Simulation summary

crystal, system, functional, remark, zero-point vibrational energy [eV]
gaseous AsMe2(OiPr)⁻, "doublet, anion of: isopropoxydimethylarsine", ωB97X-D3(BJ), the ion is at best metastable, 4.603
gaseous MnCp(CO)2(CNMe)⁺, "doublet, cation of: dicarbonyl(cyclopentadienyl)(methyl isocyanide)manganese", ωB97X-D3(BJ), -, 4.127
gaseous La(NHMe)3, name: tris(methylamido)lanthanum, ωB97X-D3(BJ), -, 4.315
gaseous Ru(acac)2(cod)⁺, "doublet, cation of: bis(acetylacetonato)(1,5-cyclooctadiene)ruthenium", ωB97X-D3(BJ), -, 11.316
gaseous Ni(allyl)(hfac), name: (allyl)(hexafluoroacetylacetonato)nickel, ωB97X-D3(BJ), -, 3.818
gaseous Ti(SiH3)(NMe2)3, name: tris(dimethylamido)(silyl)titanium, ωB97X-D3(BJ), -, 7.400
gaseous CrCp(CO)2(NO), name: dicarbonyl(cyclopentadienyl)(nitrosyl)chromium, ωB97X-D3(BJ), -, 3.056
gaseous PH2(hmds)⁻, "doublet, in loosely held pieces, anion of: (bis(trimethylsilyl)amino)phosphine", ωB97X-D3(BJ), the ion is at best metastable, 6.626
gaseous Nb(tBu)F4, name: (tert-butyl)tetrafluoroniobium, ωB97X-D3(BJ), -, 3.562
gaseous TiCl3(hfac)⁻, "doublet, anion of: trichloro(hexafluoroacetylacetonato)titanium", ωB97X-D3(BJ), -, 1.933
gaseous NbF4(OtBu)⁺, "doublet, in loosely held pieces, cation of: (tert-butoxo)tetrafluoroniobium", ωB97X-D3(BJ), -, 3.653